Simulation summary

- Ge2O6Te (P-31m, no. 162): a calculation of effective masses (r2SCAN on HSE06's structure, without spin-orbit coupling) averaged hole mass from the r2SCAN meta-GGA 0.52 m0, electron density-of-states effective mass 3.15 m0, lightest principal electron mass 0.53 m0, electron effective mass in the heaviest direction 1.08 m0, splitting between the lowest and next conduction bands at the conduction band minimum 0.46 eV, hole density-of-states effective mass 0.80 m0
- H2NiRh (R-3m, no. 166): r2SCAN max. atomic moment 0.08 Bohr magnetons, magnetic polarization J 0.06 T, absolute value of the spin polarization at EF 17 %, energetic preference for ferromagnetism over the lowest-lying alternative ordering 0.0 meV per magnetic atom
- S2SnSr (Pm, no. 6): r2SCAN D_calc 4.33 g cm⁻³, E_hull (compound itself excluded from the hull) 23 meV atom⁻¹, cohesive energy per atom 4.20 eV atom⁻¹
- O6SSb2 (P21212, no. 18): the Bethe-Salpeter equation (on r2SCAN's bands) BSE-calculated electron–hole binding energy of the lowest-lying spin-singlet exciton 0.825 eV, E(first bright exciton) − E(S1) 0.000 meV, E(first non-dark singlet) − E(S1) 0.000 meV, total oscillator strength of the lowest bright exciton 1.81 per nm³, oscillator strength f of the lowest-energy bright exciton, maximized over light polarization 5.4 per nm³, singlet–triplet energy gap ΔEST 705.1 meV
- F6HgKSn (P1, no. 1): r2SCAN formation energy per atom -2.5 eV atom⁻¹
- LaLuS3 (Cmcm, no. 63), temperature: 300: Boltzmann equation in PET-MAD, on a structure that the potential relaxed and DFT didn't ratio of coherences' conductivity κC to total lattice thermal conductivity at 300 K (Boltzmann equation, machine-learned force field) 4 %, proportion of heat-carrying phonon scattering due to 4-phonon interactions at 300 K (Peierls-Boltzmann equation, machine-learning force field) 6 %, cutoff MFP giving half of the total lattice thermal conductivity at 300 K by the BTE with a machine-learned force field 26.7 nm
- H2Mg2Rh (I4/mmm, no. 139): r2SCAN (remark: the magnetic order is undecided) max. atomic moment 0.09 Bohr magnetons, magnetic polarization J 0.02 T, absolute value of the spin polarization at EF 10 %, energetic preference for ferromagnetism over the lowest-lying alternative ordering 0.1 meV per magnetic atom
- B6H6K2 (Fm-3m, no. 225): r2SCAN D_calc 1.46 g cm⁻³, E_hull (compound itself excluded from the hull) 33 meV atom⁻¹, cohesive energy per atom 4.13 eV atom⁻¹
- SrSbBr2F5 (P-1): r2SCAN+rVV10 with independent particles and HSE06's gap, at 589 nm double refraction at 589 nm (if that is longer than the direct-gap wavelength) 0.889, refractive index n at 589 nm (below the direct band gap) 2.13
- AcISe (P4/nmm, no. 129): vdW-DF-cx formation energy per atom -1.8 eV atom⁻¹
- CuNaO2 (Cmcm, no. 63), temperature: 300: Boltzmann equation in PET-MAD, on a structure that the potential relaxed and DFT didn't MLIP-BTE ⟨κ_lat⟩ at 300 K 8.95 W m⁻¹ K⁻¹, lattice thermal conductivity along the most conductive direction at 300 K from the Boltzmann transport equation with a machine-learned potential 18.42 W m⁻¹ K⁻¹, phonon thermal conductivity κph in the direction where it is lowest, from the Boltzmann equation with an ML potential at 300 K 4.01 W m⁻¹ K⁻¹, lattice thermal conductivity anisotropy ratio κ_max/κ_min at 300 K (BTE, machine-learned potential) 4.59, average isotopically pure lattice thermal conductivity at 300 K (BTE, machine-learning potential) 9.04 W m⁻¹ K⁻¹, phonon ⟨Γ/ω⟩ at 300 K (MLIP, BTE) 2.4 %
- GeMo2Te5 (P3m1, no. 156): rev-vdW-DF2 volume 27 Å³ per atom